DFT results

Calculations on the reaction O-GaMe2* + NH3 → O-GaMe(NH2)* + CH4 (co-reactant's ligand exchange; following O-H* + GaMe3 → O-GaMe2* + CH4; the grafted Ga is bonded to one O and one OH of the surface) on α-cristobalite SiO₂(101) surface with a single-silanol density of 4.9 nm⁻² (lateral cell area of 1.63 nm²) with transition-state theory on RPBE//r²SCAN+rVV10 (remark: r2SCAN+rVV10 missed its lab check on barriers) yield a log10 of the rate constant of crossing the barrier in s⁻¹ (from the adsorbed state, 400 °C) of 1.4.
Calculations on the etch step (*Si)GeCl3 + *Si-Cl → *Si-*Si + GeCl4(g), where the two that stay were already bonded before the step (GeCl4 leaving, with a neighbour's Cl; once the site has reacted with 2 Cl2) on Si₀.₅Ge₀.₅(100) 2×1 with a single Cl bonded to each dimer atom (site with one Ge atom initially bonded to three Cl (2.17, 2.17, 2.17 Å) and one Si (2.52 Å), 1.22 nm² surface cell) with transition-state theory on rev-vdW-DF2//r²SCAN+rVV10 (remark: r2SCAN+rVV10 missed its lab check on barriers; a lower path may exist; includes the strain of a crowded layer; one random arrangement of the alloy) yield a log10 of the rate constant of crossing the barrier in s⁻¹ (25 °C) of 10.4.
Calculations on the reaction SiH2Cl* + H* → SiH2* + HCl(g) (elimination from an adsorbed fragment; the group's Cl leaves with the other site's H, and its Si atom bonds to that site) at two neighbouring rebonded atoms at a step's foot (Si-SiH2Cl and Si-H) on otherwise H-covered Si(001)-(2×1) with SB steps (rebonded) (lateral cell area of 4.73 nm²) with transition-state theory on ωB97M-V//r²SCAN+rVV10 with a CCSD(T) cluster correction (remark: not checked against measurements) yield a log10 of the rate constant of crossing the barrier in s⁻¹ (400 °C) of -9.9, a log10 of the rate constant of crossing the barrier in s⁻¹ (600 °C) of -4.7, a log10 of the rate constant of crossing the barrier in s⁻¹ (800 °C) of -1.3 and a log10 of the rate constant of crossing the barrier in s⁻¹ (1000 °C) of 1.0.